First-principles data

compound; space group; case; functional; remark; result
PdPtTe2; R3m; -; PET-OMAD-S (machine-learned potential); without LO-TO splitting; highest phonon wavenumber at q = 0 (without LO–TO splitting) 202 1/cm
9R-ZnS; R3m; (11-20) surface, 5.6 Å film; DFT-LDA; -; surface energy per unit area 0.66 J/m^2
Nb2Mo3; C2/m; (100) surface, slab thickness = 19.4 Å; MACE-MPA-0 (machine-learned potential); -; surface energy per unit area 3.02 J/m^2
InGaSe2; Cm; free-standing 2D crystal, thickness 1 layer; PBE+D3(BJ); -; ionization potential (IP) 5.94 eV